Simulation summary

Experimentally, undoped Y2O3 (Ia-3) has a band gap of 5.6 eV (approximate). HSEsol predicts that a P atom occupying an O lattice site (PO) (site 5 of 5) in monoclinic Y2O3 in C2/m (1 out of 18) has a calculated largest spacing between adjacent energy levels near the Fermi level of 2.532 eV, a calculated energy gap between occupied and unoccupied states of 1.246 eV, a total spin moment per cell of 1 μB and a max. atomic spin moment ms of 0.470 μB.

As measured, undoped Ta2O5 (phase not stated) has a band gap of 4.0 eV (approximate). DFT-LDA predicts that W substituting for Ta in Ta2O5 in Pbam (1 in 8) has a calculated largest spacing between adjacent energy levels near the Fermi level of 2.740 eV and a calculated energy gap between occupied and unoccupied states of 0.000 eV.